Calculated properties

Q: What does r2SCAN+rVV10 give for an antiparallel bilayer of InSe midway between AbbA BaaB and AbbA CbbC stacking (stacking order: bottom → top, anions: uppercase) (remark: not checked against measurements)?
A: The energy relative to AbbA BaaB stacking is 18.59 meV per unit cell and the perpendicular distance between facing atomic planes of neighbouring layers is 3.268 Å.

Q: What does optB86b-vdW give for a bilayer of GaSe-type In2SSe (Se-In-In-S from the bottom) on InSe in AbbA AccA stacking (sites lettered from the bottom, anions in capitals, strained to a common lattice) (remark: not checked against measurements; sensitive to the choice of valence shells)?
A: The energy relative to AbbA BaaB stacking is 84.26 meV per unit cell and the perpendicular distance between facing atomic planes of neighbouring layers is 3.746 Å.

Task: estimate the r2SCAN+rVV10 result for an antiparallel bilayer of GaSe with its upper layer shifted 1/6 of the cell's long diagonal from AbbA AccA stacking (sites lettered from the bottom, anions in capitals, AbbA BaaB is at 1/3) (remark: not checked against measurements).
Answer: energy relative to AbbA BaaB stacking 41.34 meV per unit cell and perpendicular distance between facing atomic planes of neighbouring layers 3.678 Å

Q: What does HSE06-D3(BJ) on r2SCAN+rVV10 geometries give for an antiparallel bilayer of GaS midway between AbbA BaaB and AbbA CbbC stacking (sites lettered from the bottom, anions in capitals) (remark: not checked against measurements; sensitive to the layer spacing, which this method didn't relax)?
A: The energy relative to AbbA BaaB stacking is 18.15 meV per unit cell.